When the lithium tantalum vanadium oxide Li₂TaVO₆ [R3, No. 146] is calculated with CHGNet 0.3.0+D3(BJ) (machine-learned potential), the volume per atom is 10 Å³/atom.